Calculated properties

Within RPA, on RPBE's structures, the tetragonal TiRhAl5 (112) surface (space group P4/mmm, tetragonal) is found to have an adsorption energy of CO in the RPA of -1.45 eV.
the cubic NaAg2 (111) surface (space group Fd-3m, cubic) was studied in RPA, on RPBE's structures (remark: relaxed again to a volume 10% larger than its try's), where its adsorption energy of CO in the RPA equals -0.02 eV.
Within RPA, on RPBE's structures, the orthorhombic Sm3Ir4Si4 (001) surface (space group Immm, orthorhombic) is found to have an adsorption energy of CO in the RPA of -1.89 eV.
Within RPA, on RPBE's structures, the rhombohedral Sr2IrZn (0001) surface (space group R3m, rhombohedral) is found to have an adsorption energy of CO in the RPA of -0.79 eV.
Within RPA, on RPBE's structures, the tetragonal Ti2CN (110) surface (space group P4/mmm, tetragonal) is found to have an adsorption energy of CO in the RPA of -0.06 eV.
Within the study of adsorption in the RPA (on RPBE's orbitals and r²SCAN's structures), the (010) surface of Ag2ZnSiSeS3 (space group Cm) (sites: 2) is found to have an adsorption energy of CO in the RPA of -0.20 eV.
Within RPA, on RPBE's structures, the (10-14) surface of TiVC2 (space group R-3m) is found to have an adsorption energy of CO in the RPA of -0.01 eV.
Within RPA, on RPBE's structures, the (100) facet of aurostibite (gold diantimonide) is found to have an adsorption energy of CO in the RPA of -0.04 eV.
The (100) surface of Ho2Ta3Ge4 (space group P21/c) was studied in RPA, on RPBE's structures, where its adsorption energy of CO in the RPA equals -1.63 eV.
Within RPA, on RPBE's structures, the orthorhombic ErNiIr (101) surface (space group Imma, orthorhombic) is found to have an adsorption energy of CO in the RPA of -2.35 eV.
the monoclinic Ni3RhSi4 (011) surface (space group Pm, monoclinic) was studied in RPA, on RPBE's structures, where its adsorption energy of CO in the RPA equals -0.59 eV.
Within RPA, on RPBE's structures, the tetragonal TiRh2Cu (111) surface (space group P4/mmm, tetragonal) is found to have an adsorption energy of CO in the RPA of -1.77 eV.
The (001) surface of SrTcP (space group P4/nmm) (sites: 2) was studied in RPA, on RPBE's structures, where its adsorption energy of CO in the RPA equals -1.08 eV.
the B31 nickel monosilicide (010) surface (sites: 1) was studied in RPA, on RPBE's structures, where its adsorption energy of CO in the RPA equals -0.78 eV.
Within RPA, on RPBE's structures, the orthorhombic WMo (001) surface (space group Cmmm, orthorhombic) (sites: 2) is found to have an adsorption energy of CO in the RPA of -1.40 eV.
the tetragonal TiTaN2 (110) surface (space group P4/mmm, tetragonal) was studied in RPA, on RPBE's structures, where its adsorption energy of CO in the RPA equals -0.85 eV.
Within RPA, on RPBE's structures, the (110) surface of MoRu (space group Cmmm) is found to have an adsorption energy of CO in the RPA of -1.71 eV.
the tetragonal TaNi7P2 (001) surface (space group I4/mmm, tetragonal) was studied in RPA, on RPBE's structures, where its adsorption energy of CO in the RPA equals -1.25 eV.
Within RPA, on RPBE's structures, the orthorhombic NbNiAl (100) surface (space group Amm2, orthorhombic) is found to have an adsorption energy of CO in the RPA of -1.66 eV.
the orthorhombic Dy2Ru2Be (001) surface (space group Immm, orthorhombic) was studied in RPA, on RPBE's structures, where its adsorption energy of CO in the RPA equals -1.36 eV.
the sulvanite-type copper tantalum telluride (110) surface (sites: 1) was studied in RPA, on RPBE's structures, where its adsorption energy of CO in the RPA equals -1.05 eV.
Within RPA, on RPBE's structures, the hexagonal TiNiGa (0001) surface (space group P-62m, hexagonal) is found to have an adsorption energy of CO in the RPA of -2.67 eV.
the orthorhombic SrNiAl2 (111) surface (space group Cmcm, orthorhombic) was studied in RPA, on RPBE's structures, where its adsorption energy of CO in the RPA equals -0.93 eV.
the monoclinic Tm2Mo2C3 (001) surface (space group C2/m, monoclinic) was studied in RPA, on RPBE's structures, where its adsorption energy of CO in the RPA equals -2.50 eV.